When cubic SrGeCl₆ [#225] is calculated with HISS, the K_0 is 25 GPa.
We ran DFT (r2SCAN) on orthorhombic GaAl₂Ag₃Sc₃Li₃ [#44] (ε_biax = +1% in the (001) plane, all other strains zero) (remark: without LO-TO splitting) and found that its maximum zone-center phonon frequency (no LO-TO splitting) is 389 1/cm.
When monoclinic Cd₂Cs₂BrCl₅ [#8] is calculated with DFT (LDA) (remark: doubtful), the m_h* (harmonic average over directions) is 1.795 m_0.
When monoclinic Ge₃O₄ [#14] is calculated with optB86b-vdW (remark: doubtful: it includes the strain energy of another functional's geometry), the E_f is -1.57 eV/atom.
We ran DFT (r2SCAN) on open-framework Si (Si24) [Cmcm] (-1% biaxial strain in the (010) plane) and found that its strain energy is 2.507 meV/atom and its ⟨σ_∥⟩ (tension positive) is -1.883 GPa.
We ran MACE-MPA-0 (machine-learned potential) on tetragonal ZnCoHf₄ [#123] and found that its V/N is 18.7 Å^3/atom.
When YCsO2 [P63/mmc] is calculated with DFT (PBEsol) (remark: without LO-TO splitting), the maximum zone-center phonon frequency (no LO-TO splitting) is 506 1/cm.
When cubic AgNaS [#216] is calculated with PBEsol+D3(BJ), the m_h* (harmonic average over directions) is 0.220 m_0, the modulus of rigidity (Hill average) is 26.64 GPa, the Hill-averaged Young's modulus is 69.82 GPa, the elastic stiffness coefficient c11 is 95.18 GPa and the elastic stiffness coefficient c12 is 44.53 GPa.